Calculated properties

crystal & symmetry & system & functional & remark & result \\
\hline
BiFO$_{3}$S(110) & P2$_{1}$/m, no. 11 & film thickness 7.6 Å & DFT-HSE06 & - & ionization potential 7.13 eV \\
Ba$_{2}$InO$_{6}$Os & Fm$\bar{3}$m, no. 225 & neutral missing In atom ($\mathrm{v_{In}}$), 40-atom cell, chemical potentials of the pure elements & DFT-r2SCAN & not the ground state; doubtful & energy of formation 3.65 eV \\